Relaxed structures from a DFT study of Co on Ir's site at the 1/2⟨110⟩ 60° dislocation in Ir (Fm-3m)

They can include metastable forms and reference structures, such as a clean host or a free molecule. Learned potentials proposed many of the starting structures, and made any amorphous part.

The defect in the dipole's cell (CoIr629, net moment 1.2 μB), relaxed in PBEsol with the first 429 atoms held:
630
Lattice="41.2196 0 -0.6772 1.2199 26.5685 0.7014 0 0 8.1259" pbc="T T T"
Ir 29.19 1.041 -0.292
Ir 24.336 1.26 -0.314
Ir 26.027 3.374 -0.24
Ir 27.737 5.492 -0.171
Ir 22.82 5.698 -0.175
Ir 24.94 7.872 -0.109
Ir 20.484 8.04 -0.073
Ir 26.536 10.019 -0.053
Ir 41.806 18.627 -0.056
Ir 16.011 7.983 0.024
Ir 21.998 10.23 -0.01
Ir 28.119 12.183 -0.007
Ir 23.564 12.403 0.025
Ir 29.71 14.351 0.036
Ir 17.475 10.246 0.074
Ir 19.005 12.484 0.07
Ir 25.146 14.57 0.064
Ir 15.953 14.682 0.139
Ir 20.551 14.695 0.09
Ir 31.289 16.51 0.081
Ir 26.728 16.74 0.107
Ir 22.118 16.889 0.12
Ir 37.31 18.581 0.092
Ir 32.864 18.65 0.14
Ir 12.946 10.178 0.213
Ir 14.444 12.432 0.158
Ir 11.351 14.57 0.23
Ir 28.342 18.902 0.157
Ir 23.715 19.074 0.159
Ir 35.217 20.875 0.216
Ir 30.177 21.048 0.21
Ir 25.382 21.24 0.206
Ir 11.497 7.925 0.259
Ir 9.859 12.287 0.304
Ir 40.238 20.882 0.269
Ir 36.831 23.016 0.337
Ir 31.897 23.159 0.285
Ir 27.056 23.379 0.269
Ir 28.732 25.497 0.338
Ir 23.893 25.694 0.313
Ir 8.376 9.992 0.387
Ir 6.76 14.384 0.36
Ir 3.665 16.476 0.445
Ir 33.594 25.281 0.363
Ir 41.779 23.073 0.463
Ir 7.292 1.122 0.678
Ir 8.803 3.365 0.669
Ir 10.305 5.602 0.677
Ir 12.145 1.304 0.775
Ir 17.028 1.386 0.948
Ir 13.699 3.519 0.879
Ir 21.9 1.357 1.022
Ir 18.641 3.585 1.041
Ir 26.766 1.15 1.052
Ir 28.447 3.265 1.122
Ir 23.597 3.489 1.104
Ir 15.245 5.711 1.092
Ir 25.317 5.599 1.183
Ir 20.22 5.746 1.175
Ir 27.206 7.746 1.238
Ir 18.258 8.008 1.315
Ir 22.705 7.995 1.259
Ir 24.265 10.141 1.319
Ir 3.972 20.985 1.343
Ir 19.733 10.259 1.379
Ir 25.842 12.299 1.363
Ir 21.284 12.469 1.398
Ir 27.432 14.466 1.405
Ir 22.851 14.649 1.43
Ir 39.549 18.618 1.397
Ir 5.482 23.209 1.39
Ir 6.988 25.452 1.382
Ir 13.752 7.978 1.495
Ir 15.216 10.219 1.49
Ir 16.726 12.467 1.462
Ir 13.652 14.636 1.533
Ir 18.251 14.704 1.465
Ir 29.015 16.632 1.451
Ir 24.428 16.827 1.468
Ir 15.171 16.891 1.512
Ir 19.802 16.921 1.481
Ir 35.088 18.574 1.476
Ir 30.62 18.785 1.506
Ir 12.038 19.034 1.535
Ir 26.037 19 1.513
Ir 16.707 19.131 1.51
Ir 21.382 19.122 1.511
Ir 8.789 21.141 1.481
Ir 13.537 21.285 1.504
Ir 18.272 21.353 1.531
Ir 10.291 23.387 1.456
Ir 15.081 23.522 1.514
Ir 11.82 25.629 1.454
Ir 12.154 12.372 1.579
Ir 9.054 14.484 1.645
Ir 10.546 16.768 1.584
Ir 7.398 18.868 1.626
Ir 32.638 20.94 1.566
Ir 37.769 20.859 1.583
Ir 27.77 21.151 1.564
Ir 23.007 21.306 1.554
Ir 29.471 23.274 1.63
Ir 24.653 23.467 1.613
Ir 19.867 23.557 1.579
Ir 16.652 25.742 1.564
Ir 21.483 25.749 1.647
Ir 9.222 7.81 1.74
Ir 10.664 10.097 1.656
Ir 7.565 12.187 1.735
Ir 5.95 16.577 1.71
Ir 39.316 23.04 1.737
Ir 34.341 23.053 1.656
Ir 31.159 25.386 1.703
Ir 26.309 25.604 1.682
Ir 2.84 18.652 1.851
Ir 9.719 1.218 2.072
Ir 11.224 3.461 2.081
Ir 14.583 1.353 2.225
Ir 19.468 1.397 2.347
Ir 16.165 3.555 2.34
Ir 12.782 5.647 2.277
Ir 29.19 1.041 2.416
Ir 24.336 1.26 2.395
Ir 21.138 3.581 2.435
Ir 1.477 20.935 2.418
Ir 26.027 3.374 2.469
Ir 27.737 5.492 2.538
Ir 17.706 5.741 2.507
Ir 22.82 5.698 2.534
Ir 24.94 7.872 2.6
Ir 20.484 8.04 2.636
Ir 16.011 7.983 2.732
Ir 26.536 10.019 2.656
Ir 21.998 10.23 2.698
Ir 28.119 12.183 2.702
Ir 23.564 12.403 2.733
Ir 29.71 14.351 2.745
Ir 41.806 18.627 2.653
Ir 3.046 23.114 2.665
Ir 17.475 10.246 2.783
Ir 19.005 12.484 2.778
Ir 25.146 14.57 2.772
Ir 15.953 14.682 2.848
Ir 20.551 14.695 2.799
Ir 31.289 16.51 2.79
Ir 26.728 16.74 2.816
Ir 17.486 16.921 2.847
Ir 22.118 16.889 2.828
Ir 37.31 18.581 2.8
Ir 32.864 18.65 2.849
Ir 6.395 21.055 2.807
Ir 11.166 21.22 2.848
Ir 7.888 23.301 2.78
Ir 12.688 23.464 2.837
Ir 9.407 25.544 2.772
Ir 12.946 10.178 2.922
Ir 14.444 12.432 2.867
Ir 11.351 14.57 2.938
Ir 12.857 16.839 2.896
Ir 28.342 18.902 2.866
Ir 9.711 18.96 2.923
Ir 14.371 19.093 2.871
Ir 19.045 19.142 2.863
Ir 23.715 19.074 2.867
Ir 35.217 20.875 2.925
Ir 30.177 21.048 2.919
Ir 25.382 21.24 2.915
Ir 15.905 21.333 2.87
Ir 20.639 21.343 2.898
Ir 17.475 23.554 2.904
Ir 14.233 25.7 2.857
Ir 11.497 7.925 2.968
Ir 9.859 12.287 3.013
Ir 8.244 16.68 2.993
Ir 40.238 20.882 2.977
Ir 36.831 23.016 3.045
Ir 31.897 23.159 2.993
Ir 27.056 23.379 2.977
Ir 22.258 23.529 2.953
Ir 28.732 25.497 3.046
Ir 23.893 25.694 3.022
Ir 19.07 25.762 2.969
Ir 8.376 9.992 3.096
Ir 6.76 14.384 3.069
Ir 5.106 18.754 3.079
Ir 33.594 25.281 3.072
Ir 3.665 16.476 3.154
Ir 41.779 23.073 3.171
Ir 7.292 1.122 3.386
Ir 8.803 3.365 3.377
Ir 10.305 5.602 3.386
Ir 12.145 1.304 3.484
Ir 13.699 3.519 3.587
Ir 17.028 1.386 3.657
Ir 21.9 1.357 3.731
Ir 18.641 3.585 3.749
Ir 26.766 1.15 3.761
Ir 28.447 3.265 3.831
Ir 23.597 3.489 3.813
Ir 15.245 5.711 3.801
Ir 25.317 5.599 3.892
Ir 20.22 5.746 3.883
Ir 27.206 7.746 3.947
Ir 18.258 8.008 4.023
Ir 22.705 7.995 3.968
Ir 24.265 10.141 4.028
Ir 19.733 10.259 4.088
Ir 25.842 12.299 4.071
Ir 21.284 12.469 4.106
Ir 27.432 14.466 4.114
Ir 22.851 14.649 4.139
Ir 39.549 18.618 4.106
Ir 3.972 20.985 4.051
Ir 5.482 23.209 4.098
Ir 6.988 25.452 4.091
Ir 13.752 7.978 4.203
Ir 15.216 10.219 4.199
Ir 16.726 12.467 4.17
Ir 13.652 14.636 4.241
Ir 18.251 14.704 4.174
Ir 29.015 16.632 4.16
Ir 24.428 16.827 4.177
Ir 15.171 16.891 4.221
Ir 19.802 16.921 4.19
Ir 35.088 18.574 4.184
Ir 30.62 18.785 4.215
Ir 12.038 19.034 4.244
Ir 26.037 19 4.222
Ir 16.707 19.132 4.218
Ir 21.382 19.122 4.219
Ir 8.789 21.141 4.19
Ir 13.537 21.285 4.213
Ir 18.272 21.353 4.239
Ir 10.291 23.387 4.164
Ir 15.081 23.522 4.222
Ir 11.82 25.629 4.163
Ir 12.154 12.372 4.288
Ir 10.546 16.768 4.292
Ir 7.398 18.868 4.335
Ir 32.638 20.94 4.275
Ir 37.769 20.859 4.292
Ir 27.77 21.151 4.273
Ir 23.007 21.306 4.263
Ir 29.471 23.274 4.339
Ir 24.653 23.467 4.322
Ir 19.867 23.557 4.287
Ir 16.652 25.742 4.273
Ir 9.222 7.81 4.449
Ir 10.664 10.097 4.365
Ir 7.565 12.187 4.444
Ir 9.054 14.484 4.353
Ir 5.95 16.577 4.419
Ir 39.316 23.04 4.446
Ir 34.341 23.053 4.365
Ir 31.159 25.386 4.411
Ir 26.309 25.604 4.39
Ir 21.483 25.749 4.355
Ir 2.84 18.652 4.56
Ir 9.719 1.218 4.78
Ir 11.224 3.461 4.79
Ir 14.583 1.353 4.933
Ir 16.165 3.555 5.048
Ir 12.782 5.647 4.985
Ir 29.19 1.041 5.125
Ir 24.336 1.26 5.103
Ir 19.468 1.397 5.056
Ir 21.138 3.581 5.144
Ir 1.477 20.935 5.127
Ir 26.027 3.374 5.178
Ir 27.737 5.492 5.246
Ir 17.706 5.741 5.216
Ir 22.82 5.698 5.243
Ir 24.94 7.872 5.308
Ir 20.484 8.04 5.344
Ir 16.011 7.983 5.441
Ir 26.536 10.019 5.365
Ir 21.998 10.23 5.407
Ir 28.119 12.183 5.411
Ir 23.564 12.403 5.442
Ir 41.806 18.627 5.361
Ir 3.046 23.114 5.374
Ir 17.475 10.246 5.492
Ir 19.005 12.484 5.487
Ir 29.71 14.351 5.454
Ir 25.146 14.57 5.481
Ir 20.551 14.695 5.508
Ir 31.289 16.51 5.499
Ir 26.728 16.74 5.525
Ir 22.118 16.889 5.537
Ir 37.31 18.581 5.509
Ir 6.395 21.055 5.516
Ir 7.888 23.301 5.489
Ir 12.688 23.464 5.546
Ir 9.407 25.544 5.481
Ir 12.946 10.178 5.63
Ir 14.444 12.432 5.576
Ir 11.351 14.57 5.647
Ir 15.953 14.682 5.556
Ir 12.857 16.839 5.605
Ir 17.486 16.921 5.556
Ir 32.864 18.65 5.557
Ir 28.342 18.902 5.574
Ir 9.711 18.96 5.631
Ir 14.371 19.093 5.58
Ir 19.045 19.142 5.572
Ir 23.715 19.074 5.576
Ir 35.217 20.875 5.634
Ir 30.177 21.048 5.628
Ir 11.166 21.22 5.557
Ir 25.382 21.24 5.623
Ir 15.905 21.333 5.579
Ir 20.639 21.343 5.607
Ir 17.475 23.554 5.613
Ir 14.233 25.7 5.565
Ir 11.497 7.925 5.676
Ir 9.859 12.287 5.722
Ir 8.244 16.68 5.702
Ir 40.238 20.882 5.686
Ir 31.897 23.159 5.702
Ir 27.056 23.379 5.686
Ir 22.258 23.529 5.662
Ir 23.893 25.694 5.73
Ir 19.07 25.762 5.678
Ir 8.376 9.992 5.804
Ir 6.76 14.384 5.778
Ir 5.106 18.754 5.788
Ir 36.831 23.016 5.754
Ir 33.594 25.281 5.78
Ir 28.732 25.497 5.755
Ir 3.665 16.476 5.862
Ir 41.779 23.073 5.88
Ir 7.292 1.122 6.095
Ir 8.803 3.365 6.086
Ir 10.305 5.602 6.094
Ir 12.145 1.304 6.192
Ir 13.699 3.519 6.296
Ir 17.028 1.386 6.366
Ir 21.9 1.357 6.439
Ir 26.766 1.15 6.47
Ir 28.447 3.265 6.539
Ir 23.597 3.489 6.521
Ir 18.641 3.585 6.458
Ir 15.245 5.711 6.509
Ir 25.317 5.599 6.6
Ir 20.22 5.746 6.592
Ir 27.206 7.746 6.655
Ir 18.258 8.008 6.732
Ir 22.705 7.995 6.677
Ir 24.265 10.141 6.737
Ir 19.733 10.259 6.796
Ir 25.842 12.299 6.78
Ir 21.284 12.469 6.815
Ir 27.432 14.466 6.823
Ir 22.851 14.649 6.848
Ir 39.549 18.618 6.814
Ir 3.972 20.985 6.76
Ir 5.482 23.209 6.807
Ir 6.988 25.452 6.799
Ir 13.752 7.978 6.912
Ir 15.216 10.219 6.908
Ir 16.726 12.467 6.879
Ir 18.251 14.704 6.882
Ir 29.015 16.632 6.869
Ir 24.428 16.827 6.886
Ir 15.171 16.891 6.929
Ir 19.802 16.921 6.899
Ir 35.088 18.574 6.893
Ir 30.62 18.785 6.923
Ir 26.037 19 6.931
Ir 16.707 19.132 6.927
Ir 21.382 19.122 6.928
Ir 8.789 21.141 6.899
Ir 13.537 21.285 6.922
Ir 18.272 21.353 6.948
Ir 10.291 23.387 6.873
Ir 15.081 23.522 6.931
Ir 11.82 25.629 6.871
Ir 12.154 12.372 6.997
Ir 13.652 14.636 6.95
Ir 10.546 16.768 7.001
Ir 7.398 18.868 7.043
Ir 12.038 19.034 6.952
Ir 32.638 20.94 6.983
Ir 37.769 20.859 7.001
Ir 27.77 21.151 6.981
Ir 23.007 21.306 6.971
Ir 29.471 23.274 7.048
Ir 24.653 23.467 7.03
Ir 19.867 23.557 6.996
Ir 16.652 25.742 6.982
Ir 10.664 10.097 7.074
Ir 9.054 14.484 7.062
Ir 5.95 16.577 7.128
Ir 34.341 23.053 7.074
Ir 31.159 25.386 7.12
Ir 26.309 25.604 7.099
Ir 21.483 25.749 7.064
Ir 9.222 7.81 7.158
Ir 7.565 12.187 7.153
Ir 39.316 23.04 7.155
Ir 2.84 18.652 7.269
Ir 9.719 1.218 7.489
Ir 11.224 3.461 7.498
Ir 14.583 1.353 7.642
Ir 12.782 5.647 7.694
Ir 19.468 1.397 7.765
Ir 16.165 3.555 7.757
Ir 1.477 20.935 7.836
Ir 21.138 3.581 7.852
Ir 17.706 5.741 7.925
Ir 3.046 23.114 8.083
Ir 6.395 21.055 8.225
Ir 7.888 23.301 8.198
Ir 9.407 25.544 8.19
Ir 12.857 16.839 8.313
Ir 17.486 16.921 8.265
Ir 9.711 18.96 8.34
Ir 14.371 19.093 8.289
Ir 19.045 19.142 8.28
Ir 11.166 21.22 8.266
Ir 15.905 21.333 8.287
Ir 20.639 21.343 8.316
Ir 12.688 23.464 8.254
Ir 17.475 23.554 8.321
Ir 14.233 25.7 8.274
Ir 8.244 16.68 8.411
Ir 22.258 23.529 8.371
Ir 19.07 25.762 8.387
Ir 5.106 18.754 8.497
Ir 34.025 0.879 -0.261
Ir 38.847 0.857 -0.192
Ir 35.648 3.063 -0.193
Ir 30.854 3.17 -0.224
Ir 32.513 5.323 -0.163
Ir 40.425 3.074 -0.132
Ir 37.26 5.271 -0.142
Ir 34.154 7.498 -0.119
Co 38.822 7.47 -0.116
Ir 29.503 7.64 -0.12
Ir 35.742 9.688 -0.086
Ir 40.356 9.686 -0.11
Ir 31.116 9.808 -0.073
Ir 37.295 11.897 -0.064
Ir 38.825 14.128 -0.053
Ir 40.341 16.377 -0.074
Ir 32.694 11.982 -0.032
Ir 34.267 14.155 0.003
Ir 35.823 16.351 0.028
Ir 5.27 12.09 0.448
Ir 38.462 25.214 0.426
Ir 2.267 7.55 0.544
Ir 6.92 7.704 0.468
Ir 3.771 9.81 0.504
Ir 2.169 14.206 0.517
Ir 2.461 0.951 0.603
Ir 3.995 3.191 0.607
Ir 0.752 5.308 0.563
Ir 5.503 5.437 0.586
Ir 0.667 11.946 0.553
Ir 36.432 0.847 1.119
Ir 31.61 0.943 1.074
Ir 33.253 3.098 1.143
Ir 38.036 3.053 1.185
Ir 34.884 5.276 1.198
Ir 39.604 5.286 1.213
Ir 30.132 5.397 1.186
Ir 36.508 7.468 1.224
Ir 41.135 7.497 1.222
Ir 31.821 7.557 1.234
Ir 38.058 9.664 1.248
Ir 33.424 9.735 1.275
Ir 28.819 9.904 1.289
Ir 34.994 11.921 1.308
Ir 39.59 11.909 1.264
Ir 30.402 12.073 1.334
Ir 36.546 14.121 1.334
Ir 41.104 14.158 1.255
Ir 38.083 16.352 1.338
Ir 2.13 25.279 1.271
Ir 31.987 14.238 1.375
Ir 33.558 16.402 1.414
Ir 36.027 25.22 1.743
Ir 6.078 9.893 1.807
Ir 4.465 14.286 1.794
Ir 40.907 25.242 1.844
Ir 0.047 0.889 1.904
Ir 1.598 3.122 1.933
Ir 3.127 5.363 1.928
Ir 4.6 7.619 1.871
Ir 1.458 9.744 1.894
Ir 2.971 12.01 1.86
Ir 1.386 16.409 1.887
Ir 4.874 1.032 1.997
Ir 6.398 3.275 1.99
Ir 7.891 5.522 1.958
Ir 34.02 0.874 2.447
Ir 38.847 0.856 2.517
Ir 35.645 3.059 2.515
Ir 30.855 3.17 2.485
Ir 32.512 5.322 2.545
Ir 40.425 3.078 2.571
Ir 37.252 5.261 2.562
Ir 34.158 7.499 2.585
Ir 38.822 7.469 2.579
Ir 29.504 7.64 2.59
Ir 35.74 9.689 2.623
Ir 40.362 9.695 2.594
Ir 31.116 9.809 2.636
Ir 37.295 11.894 2.641
Ir 40.341 16.377 2.635
Ir 32.694 11.982 2.676
Ir 38.825 14.13 2.655
Ir 34.267 14.155 2.712
Ir 35.823 16.35 2.738
Ir 4.557 25.357 2.693
Ir 38.462 25.214 3.134
Ir 2.264 7.549 3.248
Ir 6.919 7.704 3.177
Ir 3.771 9.811 3.212
Ir 5.27 12.09 3.156
Ir 2.171 14.21 3.226
Ir 2.461 0.951 3.312
Ir 3.995 3.191 3.315
Ir 0.755 5.305 3.272
Ir 5.503 5.437 3.295
Ir 0.669 11.949 3.261
Ir 36.432 0.848 3.828
Ir 31.609 0.943 3.783
Ir 33.253 3.098 3.852
Ir 38.035 3.053 3.895
Ir 34.884 5.277 3.909
Ir 39.614 5.268 3.936
Ir 30.133 5.398 3.894
Ir 36.488 7.471 3.946
Ir 41.154 7.494 3.943
Ir 31.831 7.557 3.942
Ir 33.423 9.736 3.984
Ir 38.05 9.678 3.968
Ir 28.82 9.904 3.998
Ir 34.993 11.922 4.017
Ir 39.59 11.909 3.974
Ir 30.402 12.073 4.043
Ir 36.549 14.111 4.042
Ir 41.104 14.158 3.964
Ir 38.083 16.351 4.047
Ir 2.13 25.28 3.98
Ir 31.987 14.238 4.084
Ir 33.558 16.402 4.122
Ir 6.077 9.893 4.516
Ir 4.466 14.287 4.503
Ir 36.027 25.219 4.452
Ir 0.042 0.898 4.611
Ir 1.601 3.122 4.642
Ir 3.128 5.362 4.637
Ir 4.591 7.619 4.58
Ir 1.458 9.744 4.604
Ir 2.971 12.01 4.569
Ir 1.386 16.41 4.596
Ir 40.907 25.243 4.553
Ir 4.874 1.032 4.705
Ir 6.398 3.275 4.699
Ir 7.89 5.522 4.667
Ir 34.021 0.874 5.155
Ir 38.847 0.856 5.226
Ir 35.645 3.059 5.225
Ir 30.855 3.17 5.194
Ir 40.425 3.077 5.289
Ir 32.511 5.322 5.254
Ir 37.252 5.261 5.28
Ir 34.157 7.5 5.303
Ir 38.821 7.468 5.316
Ir 29.505 7.64 5.297
Ir 35.74 9.689 5.332
Ir 40.362 9.695 5.311
Ir 31.116 9.809 5.344
Ir 40.341 16.376 5.343
Ir 37.295 11.892 5.358
Ir 32.694 11.981 5.385
Ir 38.825 14.13 5.364
Ir 34.267 14.155 5.42
Ir 35.824 16.35 5.445
Ir 4.557 25.357 5.401
Ir 38.463 25.214 5.843
Ir 6.919 7.704 5.885
Ir 3.772 9.811 5.921
Ir 5.27 12.09 5.865
Ir 2.171 14.21 5.933
Ir 2.461 0.951 6.02
Ir 3.995 3.191 6.024
Ir 0.755 5.306 5.98
Ir 5.503 5.436 6.003
Ir 2.264 7.549 5.966
Ir 0.669 11.949 5.971
Ir 36.432 0.847 6.536
Ir 31.61 0.943 6.492
Ir 33.252 3.098 6.56
Ir 38.036 3.052 6.605
Ir 34.884 5.276 6.618
Ir 30.132 5.397 6.603
Ir 39.607 5.282 6.656
Ir 36.506 7.468 6.668
Ir 41.135 7.497 6.665
Ir 31.821 7.557 6.651
Ir 33.424 9.735 6.693
Ir 38.059 9.659 6.69
Ir 28.819 9.904 6.706
Ir 34.994 11.921 6.726
Ir 39.59 11.909 6.685
Ir 41.104 14.158 6.672
Ir 2.129 25.28 6.688
Ir 30.402 12.072 6.751
Ir 36.547 14.121 6.751
Ir 31.987 14.238 6.792
Ir 33.558 16.402 6.831
Ir 38.083 16.352 6.755
Ir 6.078 9.893 7.224
Ir 4.465 14.286 7.212
Ir 36.027 25.22 7.161
Ir 0.047 0.889 7.32
Ir 3.127 5.363 7.346
Ir 4.6 7.619 7.288
Ir 1.458 9.744 7.314
Ir 2.971 12.01 7.277
Ir 1.386 16.409 7.305
Ir 40.907 25.242 7.261
Ir 4.874 1.032 7.414
Ir 1.598 3.122 7.351
Ir 6.398 3.275 7.407
Ir 7.891 5.521 7.375
Ir 4.558 25.357 8.11
